Q: What does r²SCAN+rVV10 give for the Ni_Mo defect (site 2 of 2) in β-MgMoO4 (1 in 4)?
A: The total magnetic moment per cell is 4 μ_B and the maximum spin magnetic moment on a single atom is 1.109 μ_B.

Task: estimate the DFT-LDA result for the Ag_Mg defect in Mg2InSbN4 (Pmn2_1) (1 in 16).
Answer: total magnetic moment per cell 1 μ_B and maximum spin magnetic moment on a single atom 0.251 μ_B

Q: What does r²SCAN give for the neutral V_O defect (2-fold site) in K2SrCr2O8 (R-3m) (52-atom cell)?
A: The total magnetic moment per cell is 2 μ_B.

Task: estimate the HLE17 result for the Gd_Sc defect in wolframite-type ScTaO4 (P2/c) (1 in 4).
Answer: total magnetic moment per cell 7 μ_B and maximum spin magnetic moment on a single atom 6.656 μ_B

Task: estimate the GGA-PBEsol result for Si substituting for O in rock-salt BaO (Fm-3m) (1 in 27).
Answer: total magnetic moment per cell 2 μ_B and maximum spin magnetic moment on a single atom 0.987 μ_B

Q: What does GGA-PBEsol give for Fe substituting for Si (site 1 of 2) in keatite (SiO2) (P43212) (1 in 12)?
A: The total magnetic moment per cell is 4 μ_B and the maximum spin magnetic moment on a single atom is 2.885 μ_B.

Q: What does PBEsol+U give for the neutral V_O defect (site 1 of 3) in NiSe2O5 (C2/c) (32-atom cell)?
A: The total magnetic moment per cell is 0.000 μ_B and the maximum spin magnetic moment on a single atom is 1.783 μ_B.

Task: estimate the r²SCAN+rVV10 result for the Fe_Pt defect in Ba4PtO6 (R-3c) (1 in 4).
Answer: total magnetic moment per cell 4 μ_B and maximum spin magnetic moment on a single atom 3.411 μ_B

Task: estimate the r²SCAN+rVV10 result for the Y_Ba defect in BaSc2ZrO6 (Pmn2_1) (1 in 4).
Answer: total magnetic moment per cell 1 μ_B and maximum spin magnetic moment on a single atom 0.201 μ_B

Q: What does rVV10 give for the neutral Cu_Hf defect in Cu2HfSe3 (P2_1/m) (24-atom cell) (remark: doubtful)?
A: The total magnetic moment per cell is 0.423 μ_B and the maximum spin magnetic moment on a single atom is 0.031 μ_B.

Task: estimate the GGA-PBEsol result for the Ba_Sr defect in Sr3ScCrO6 (R-3c) (16.7% Ba) (remark: not the ground state).
Answer: total magnetic moment per cell 6 μ_B and maximum spin magnetic moment on a single atom 2.354 μ_B

Task: estimate the r²SCAN+D4 result for the neutral V_Ga defect (site 2 of 6) in ordered In0.125Ga0.75Al0.125N (P3m1) (48-atom cell).
Answer: total magnetic moment per cell 3 μ_B and maximum spin magnetic moment on a single atom 0.582 μ_B

Task: estimate the r²SCAN+rVV10 result for a neutral Y-on-I antisite (site 3 of 5) in Y6CoI10 (P-1) (34-atom cell).
Answer: total magnetic moment per cell 0.000 μ_B and maximum spin magnetic moment on a single atom 0.357 μ_B

Task: estimate the r²SCAN result for the Pt_Bi defect (7-fold site) in triclinic BiNbO4 (12.5% Pt).
Answer: total magnetic moment per cell 1 μ_B and maximum spin magnetic moment on a single atom 0.457 μ_B

Q: What does BLYP give for substitutional vanadium on the aluminum site in elpasolite-type Rb2NaAlF6 (1 in 4)?
A: The total magnetic moment per cell is 2 μ_B and the maximum spin magnetic moment on a single atom is 1.798 μ_B.

Task: estimate the r²SCAN+rVV10 result for the P_O defect (site 4 of 4) in K2ZnSi2O6 (C222_1) (1 in 24).
Answer: total magnetic moment per cell 1 μ_B and maximum spin magnetic moment on a single atom 0.410 μ_B